DFT results

Ca5Co2Sc2O12 (C2) | Boltzmann equation in r2SCAN+U (remark: without scattering by spins) | ratio of the lattice thermal conductivity in r2SCAN+U at 300 K in the best direction to that in the worst 2.3 | lattice thermal conductivity in r2SCAN+U at 300 K in the worst direction 3.62 W/(m K) | mean lattice thermal conductivity at 300 K by the Boltzmann equation in r2SCAN+U 5.25 W/(m K)
ordered In0.5Al0.5Sb (P3m1), temperature: 300 | Boltzmann equation in PET-MAD, on a structure that the potential relaxed and DFT didn't | mean lattice thermal conductivity at 300 K by the Boltzmann equation in a learned potential 13.41 W/(m K) | lattice thermal conductivity in its best direction at 300 K by the Boltzmann equation in a learned potential 15.75 W/(m K) | lattice thermal conductivity in its worst direction at 300 K by the Boltzmann equation in a learned potential 8.73 W/(m K) | ratio of the best direction's lattice thermal conductivity to the worst's at 300 K by the Boltzmann equation in a learned potential 1.80 | mean lattice thermal conductivity with one isotope of each element at 300 K by the Boltzmann equation in a learned potential 13.64 W/(m K) | mean width of the phonons, as a share of their frequency, at 300 K by the Boltzmann equation in a learned potential 0.57 %
Rh3GaBi2 (P-62m) | r2SCAN meta-GGA | formation energy -0.14 eV/atom
La3CuO6 (P2/m) | strained cells' stresses (r2SCAN+U) | longitudinal modulus, as AMSET was given it 199 GPa
Na2GdYSe4 (R-3m) | HSE06 hybrid DFT | calculated band gap 2.71 eV
D022 TaNi3, spin-orbit: if heavy | Ziman's formula (on r2SCAN's electron-phonon coupling, with PBEsol's spin-orbit correction) | rise of the phonon-limited resistivity with temperature at 300 K in r2SCAN, with any correction for spin-orbit coupling 0.374 % per K
Ag2Sc3AsTe4 (R-3m) | r2SCAN+rVV10 | shear modulus 28 GPa | Young's modulus 72 GPa
AgSi2P3 (13-3) (Cc) | r2SCAN+rVV10 | surface energy 0.90 J/m2